1. FeNi₄Se₈Y (No. 216), under 3 GPa pressure: DFT-PBE average volume per atom 19.9 Å3/atom